DFT results

We ran r²SCAN+rVV10 on wurtzite AlN alloyed with Be and Sn at 8.33% and 8.33% of the cation sites, respectively (0 GPa, Al₄₀Be₄Sn₄N₄₈ quasirandom supercell, single configuration, one polar domain) (remark: not checked against measurements) and found that its piezoelectric stress constant e33 is 1.60 C m⁻², its piezoelectric stress constant e31 is -0.60 C m⁻², its piezoelectric stress constant e15 is -0.31 C m⁻² and its e31,f is -1.08 C m⁻².

We ran r²SCAN+rVV10 on cation-deficient wurtzite AlN with 6.25% of cation sites vacant to compensate Ge on 18.8% of cation sites (0 GPa, Al₃₆Ge₉N₄₈ quasirandom supercell, single configuration, one polar domain) (remark: not checked against measurements) and found that its piezoelectric stress constant e33 is 1.47 C m⁻², its piezoelectric stress constant e31 is -0.60 C m⁻², its piezoelectric stress constant e15 is -0.31 C m⁻² and its e31,f is -1.01 C m⁻².

We ran r2SCAN on wurtzite AlN with Sc on 50% of the cation sites ((0001) film at -2% biaxial strain, one quasi-random Al24Sc24N48 cell, single domain) (remark: not checked against measurements) and found that its piezoelectric stress constant e33 is 2.58 C m⁻², its piezoelectric stress constant e31 is -0.77 C m⁻², its piezoelectric stress constant e15 is -0.25 C m⁻² and its e31,f is -2.82 C m⁻².

When polar orthorhombic (Pca21) Hf₀.₅Zr₀.₅O₂ with Ce on 12.5% of the cation sites (coherently strained (001) film, 0% biaxial, disorder represented by one Hf₁₄Zr₁₄Ce₄O₆₄ quasirandom cell, single ferroelectric domain, 1-axis long, 3-axis parallel to the fluorite-referenced polarization) is calculated with r2SCAN (remark: not checked against measurements), the piezoelectric stress constant e33 is -1.45 C m⁻², the piezoelectric stress constant e31 is -1.76 C m⁻², the piezoelectric stress constant e32 is -1.55 C m⁻², the piezoelectric stress constant e15 is -0.23 C m⁻² and the piezoelectric stress constant e24 is 0.66 C m⁻².

When polar orthorhombic (Pca21) ZrO2 with Ti on 6.25% of the cation sites ((111) film at +3% biaxial strain, one quasi-random Zr30Ti2O64 cell, single domain, axis 1 the long one and 3 along the polarization as counted from fluorite) is calculated with LDA (remark: not checked against measurements), the piezoelectric stress constant e33 is -2.79 C m⁻², the piezoelectric stress constant e31 is -3.66 C m⁻², the piezoelectric stress constant e32 is -3.55 C m⁻², the piezoelectric stress constant e15 is -0.57 C m⁻² and the piezoelectric stress constant e24 is 0.96 C m⁻².

We ran HSE06 on Ta- and N-doped o-HfO₂ (Pca2₁), Ta on 3.12% of cation sites and N on 1.56% of anion sites (fully relaxed, one Hf₃₁TaO₆₃N special quasirandom structure (SQS), single-domain, x_1 along the long axis and x_3 along P, with P referenced to fluorite) (remark: not checked against measurements) and found that its piezoelectric stress constant e33 is -1.28 C m⁻², its piezoelectric stress constant e31 is -2.01 C m⁻², its piezoelectric stress constant e32 is -1.47 C m⁻², its piezoelectric stress constant e15 is -0.34 C m⁻² and its piezoelectric stress constant e24 is 0.57 C m⁻².

We ran LDA on wurtzite AlN alloyed with Zn and Sn at 12.5% and 12.5% of the cation sites, respectively (0 GPa, Al₃₆Zn₆Sn₆N₄₈ quasirandom supercell, single configuration, one polar domain) (remark: not checked against measurements) and found that its piezoelectric stress constant e33 is 1.56 C m⁻², its piezoelectric stress constant e31 is -0.68 C m⁻², its piezoelectric stress constant e15 is -0.41 C m⁻² and its e31,f is -1.18 C m⁻².

We ran HSE06 on polar orthorhombic (Pca21) Hf0.5Zr0.5O2 with uncompensated vacancies on 4.69% of the O sites (stress-free, one quasi-random Hf16Zr16O61 cell, single domain, axis 1 the long one and 3 along the polarization as counted from fluorite) (remark: not checked against measurements) and found that its piezoelectric stress constant e33 is -1.74 C m⁻², its piezoelectric stress constant e31 is -1.59 C m⁻², its piezoelectric stress constant e32 is -1.48 C m⁻², its piezoelectric stress constant e15 is -0.25 C m⁻² and its piezoelectric stress constant e24 is 0.59 C m⁻².

When polar orthorhombic ZrO₂ (space group Pca2_1) with compensating V_O on 1.56% of O sites and Al on 6.25% of cation sites, the dopants filling adjacent cation planes normal to the b axis in turn (zero external stress, Zr₃₀Al₂O₆₃ periodic cell, one domain, index 1 for the long axis and 3 for the polar axis, pointing along P relative to fluorite) is calculated with r²SCAN+rVV10 (remark: not checked against measurements), the piezoelectric stress constant e33 is -1.83 C m⁻², the piezoelectric stress constant e31 is -1.78 C m⁻², the piezoelectric stress constant e32 is -1.89 C m⁻², the piezoelectric stress constant e15 is -0.22 C m⁻² and the piezoelectric stress constant e24 is 0.89 C m⁻².

We ran r²SCAN+rVV10 on wurtzite ZnO with Ca on 4.17% of the cation sites (stress-free, one quasi-random Zn46Ca2O48 cell, single domain) (remark: not checked against measurements) and found that its piezoelectric stress constant e33 is 1.39 C m⁻², its piezoelectric stress constant e31 is -0.67 C m⁻², its piezoelectric stress constant e15 is -0.52 C m⁻² and its e31,f is -1.46 C m⁻².

We ran LDA on wurtzite GaN with Sr on 4.17% of the cation sites and Hf on 4.17% of the cation sites (stress-free, one quasi-random Ga44Sr2Hf2N48 cell, single domain) (remark: not checked against measurements) and found that its piezoelectric stress constant e33 is 1.00 C m⁻², its piezoelectric stress constant e31 is -0.47 C m⁻², its piezoelectric stress constant e15 is -0.33 C m⁻² and its e31,f is -0.79 C m⁻².

When polar orthorhombic (Pca21) HfO2 with Al on 6.25% of the cation sites and F on 3.12% of the anion sites (stress-free, one quasi-random Hf30Al2O62F2 cell, single domain, axis 1 the long one and 3 along the polarization as counted from fluorite) is calculated with HSE06 (remark: not checked against measurements), the piezoelectric stress constant e33 is -1.46 C m⁻², the piezoelectric stress constant e31 is -2.52 C m⁻², the piezoelectric stress constant e32 is -1.48 C m⁻², the piezoelectric stress constant e15 is -0.63 C m⁻² and the piezoelectric stress constant e24 is 0.57 C m⁻².

When yttrium-doped ZrO₂ in the polar Pca2_1 phase, Y on 6.25% of cation sites with compensating V_O on 1.56% of O sites (coherently strained (001) film, -1% biaxial, disorder represented by one Zr₃₀Y₂O₆₃ quasirandom cell, single ferroelectric domain, 1-axis long, 3-axis parallel to the fluorite-referenced polarization) is calculated with r²SCAN+rVV10 (remark: not checked against measurements), the piezoelectric stress constant e33 is -1.23 C m⁻², the piezoelectric stress constant e31 is -0.79 C m⁻², the piezoelectric stress constant e32 is -1.82 C m⁻², the piezoelectric stress constant e15 is -0.07 C m⁻² and the piezoelectric stress constant e24 is 0.77 C m⁻².

When Si- and Ti-codoped o-HfO₂ (Pca2₁), Si at 3.12% and Ti at 3.12% of the cation sublattice (fully relaxed, one Hf₃₀SiTiO₆₄ special quasirandom structure (SQS), single-domain, x_1 along the long axis and x_3 along P, with P referenced to fluorite) is calculated with HSE06 (remark: not checked against measurements), the piezoelectric stress constant e33 is -1.82 C m⁻², the piezoelectric stress constant e31 is -3.01 C m⁻², the piezoelectric stress constant e32 is -1.73 C m⁻², the piezoelectric stress constant e15 is -0.67 C m⁻² and the piezoelectric stress constant e24 is 0.56 C m⁻².

When cation-deficient wurtzite Al₀.₇₅Sc₀.₂₅N with 4.17% of cation sites vacant to compensate Si on 12.5% of cation sites (0 GPa, Al₂₈Sc₁₂Si₆N₄₈ quasirandom supercell, single configuration, one polar domain) is calculated with r2SCAN (remark: not checked against measurements), the piezoelectric stress constant e33 is 2.23 C m⁻², the piezoelectric stress constant e31 is -0.52 C m⁻², the piezoelectric stress constant e15 is -0.21 C m⁻² and the e31,f is -1.52 C m⁻².

When yttrium-substituted HfO₂ in the polar oIII phase (Pca2_1, 12.5 cat.% dopant aggregated on neighboring cation sites, compensated by V_O on 3.12% of the O sublattice) (zero external stress, Hf₂₈Y₄O₆₂ periodic cell, one domain, index 1 for the long axis and 3 for the polar axis, pointing along P relative to fluorite) is calculated with LDA (remark: not checked against measurements; functionals disagree widely), the piezoelectric stress constant e33 is -0.30 C m⁻².

When wurtzite GaN with In on 16.7% of the cation sites ((0001) film at 0% biaxial strain, one quasi-random Ga40In8N48 cell, single domain) is calculated with r²SCAN+rVV10 (remark: not checked against measurements), the piezoelectric stress constant e33 is 0.89 C m⁻², the piezoelectric stress constant e31 is -0.48 C m⁻², the piezoelectric stress constant e15 is -0.34 C m⁻² and the e31,f is -0.73 C m⁻².

We ran LDA on w-ZnO ((0001)-oriented film, ε = -1% (biaxial), monodomain) (remark: not checked against measurements) and found that its piezoelectric stress constant e33 is 1.21 C m⁻², its piezoelectric stress constant e31 is -0.77 C m⁻², its piezoelectric stress constant e15 is -0.57 C m⁻² and its e31,f is -1.37 C m⁻².

When wurtzite ZnO with Mg on 50% of the cation sites ((0001) film at +2% biaxial strain, one quasi-random Zn24Mg24O48 cell, single domain) is calculated with r2SCAN (remark: not checked against measurements), the piezoelectric stress constant e33 is 1.97 C m⁻², the piezoelectric stress constant e31 is -0.58 C m⁻², the piezoelectric stress constant e15 is -0.35 C m⁻² and the e31,f is -2.13 C m⁻².

We ran r²SCAN+rVV10 on Pca21-phase HfO₂ with scandium on 6.25% of its cation sites, 1.56% of its O sites vacant to compensate and a further 3.12% vacant without compensation (fully relaxed, one Hf₃₀Sc₂O₆₁ special quasirandom structure (SQS), single-domain, x_1 along the long axis and x_3 along P, with P referenced to fluorite) (remark: not checked against measurements) and found that its piezoelectric stress constant e33 is -1.51 C m⁻², its piezoelectric stress constant e31 is -1.35 C m⁻², its piezoelectric stress constant e32 is -1.32 C m⁻², its piezoelectric stress constant e15 is -0.21 C m⁻² and its piezoelectric stress constant e24 is 0.58 C m⁻².

We ran r²SCAN+rVV10 on wurtzite AlN with O on 6.25% of the anion sites and compensating vacancies on 2.08% of the cation sites ((0001) film at -3% biaxial strain, Al47N45O3 cell, single domain) (remark: not checked against measurements) and found that its piezoelectric stress constant e33 is 1.00 C m⁻², its piezoelectric stress constant e31 is -0.79 C m⁻², its piezoelectric stress constant e15 is -0.53 C m⁻² and its e31,f is -1.03 C m⁻².

We ran r2SCAN on calcium-doped ZrO₂ in the polar Pca2_1 phase, Ca on 3.12% of cation sites with compensating V_O on 1.56% of O sites (coherently strained (001) film, 0% biaxial, disorder represented by one Zr₃₁CaO₆₃ quasirandom cell, single ferroelectric domain, 1-axis long, 3-axis parallel to the fluorite-referenced polarization) (remark: not checked against measurements) and found that its piezoelectric stress constant e33 is -1.29 C m⁻², its piezoelectric stress constant e31 is -1.59 C m⁻², its piezoelectric stress constant e32 is -1.82 C m⁻², its piezoelectric stress constant e15 is -0.26 C m⁻² and its piezoelectric stress constant e24 is 0.68 C m⁻².

We ran LDA on cation-deficient wurtzite Zn₀.₆₇Mg₀.₃₃O with 4.17% of cation sites vacant to compensate Sn on 4.17% of cation sites (0 GPa, Zn₂₈Mg₁₆Sn₂O₄₈ quasirandom supercell, single configuration, one polar domain) (remark: not checked against measurements; functionals disagree widely) and found that its piezoelectric stress constant e33 is 2.03 C m⁻².

When wurtzite AlN alloyed with Ca and Ti at 8.33% and 8.33% of the cation sites, respectively ((0001) growth plane, -1% biaxial strain, one quasi-random Al₄₀Ca₄Ti₄N₄₈ simulation cell, free of domain walls) is calculated with LDA (remark: not checked against measurements), the piezoelectric stress constant e33 is 1.62 C m⁻², the piezoelectric stress constant e31 is -0.66 C m⁻², the piezoelectric stress constant e15 is -0.43 C m⁻² and the e31,f is -1.32 C m⁻².

When La- and Cl-doped o-ZrO₂ (Pca2₁), La on 3.12% of cation sites and Cl on 1.56% of anion sites (fully relaxed, one Zr₃₁LaO₆₃Cl special quasirandom structure (SQS), single-domain, x_1 along the long axis and x_3 along P, with P referenced to fluorite) is calculated with LDA (remark: not checked against measurements), the piezoelectric stress constant e33 is -1.76 C m⁻², the piezoelectric stress constant e31 is -1.33 C m⁻², the piezoelectric stress constant e32 is -1.72 C m⁻², the piezoelectric stress constant e15 is -0.21 C m⁻² and the piezoelectric stress constant e24 is 0.71 C m⁻².

We ran r2SCAN on barium-doped ZrO₂ in the polar Pca2_1 phase, Ba on 3.12% of cation sites with compensating V_O on 1.56% of O sites (fully relaxed, one Zr₃₁BaO₆₃ special quasirandom structure (SQS), single-domain, x_1 along the long axis and x_3 along P, with P referenced to fluorite) (remark: not checked against measurements) and found that its piezoelectric stress constant e33 is -1.42 C m⁻², its piezoelectric stress constant e31 is -1.92 C m⁻², its piezoelectric stress constant e32 is -2.05 C m⁻², its piezoelectric stress constant e15 is -0.33 C m⁻² and its piezoelectric stress constant e24 is 0.64 C m⁻².

We ran r2SCAN on wurtzite AlN alloyed with Zn and Hf at 16.7% and 16.7% of the cation sites, respectively ((0001) growth plane, 0% biaxial strain, one quasi-random Al₃₂Zn₈Hf₈N₄₈ simulation cell, free of domain walls) (remark: not checked against measurements) and found that its piezoelectric stress constant e33 is 2.03 C m⁻², its piezoelectric stress constant e31 is -0.63 C m⁻², its piezoelectric stress constant e15 is -0.28 C m⁻² and its e31,f is -1.55 C m⁻².

We ran r2SCAN on wurtzite AlN alloyed with Be and Zr at 12.5% and 12.5% of the cation sites, respectively (0 GPa, Al₃₆Be₆Zr₆N₄₈ quasirandom supercell, single configuration, one polar domain) (remark: not checked against measurements; linear only in small strains; functionals disagree widely) and found that its piezoelectric stress constant e33 is 1.46 C m⁻².

We ran LDA on Sc-substituted wurtzite GaN (16.7% cation-site substitution) ((0001) growth plane, -2% biaxial strain, one quasi-random Ga₄₀Sc₈N₄₈ simulation cell, free of domain walls) (remark: not checked against measurements) and found that its piezoelectric stress constant e33 is 0.79 C m⁻², its piezoelectric stress constant e31 is -0.64 C m⁻², its piezoelectric stress constant e15 is -0.42 C m⁻² and its e31,f is -0.92 C m⁻².

We ran HSE06 on In-substituted wurtzite AlN (41.7% cation-site substitution) (0 GPa, Al₂₈In₂₀N₄₈ quasirandom supercell, single configuration, one polar domain) (remark: not checked against measurements) and found that its piezoelectric stress constant e33 is 1.26 C m⁻², its piezoelectric stress constant e31 is -0.57 C m⁻², its piezoelectric stress constant e15 is -0.38 C m⁻² and its e31,f is -0.98 C m⁻².

When wurtzite AlN alloyed with Mg and Ti at 8.33% and 8.33% of the cation sites, respectively ((0001) growth plane, +2% biaxial strain, one quasi-random Al₄₀Mg₄Ti₄N₄₈ simulation cell, free of domain walls) is calculated with LDA (remark: not checked against measurements), the piezoelectric stress constant e33 is 2.62 C m⁻², the piezoelectric stress constant e31 is -0.58 C m⁻², the piezoelectric stress constant e15 is -0.18 C m⁻² and the e31,f is -1.93 C m⁻².

When polar orthorhombic (Pca21) HfO2 (stress-free, single domain, axis 1 the long one and 3 along the polarization as counted from fluorite) is calculated with HSE06 (remark: not checked against measurements), the piezoelectric stress constant e33 is -1.30 C m⁻², the piezoelectric stress constant e31 is -1.84 C m⁻², the piezoelectric stress constant e32 is -1.40 C m⁻², the piezoelectric stress constant e15 is -0.30 C m⁻² and the piezoelectric stress constant e24 is 0.54 C m⁻².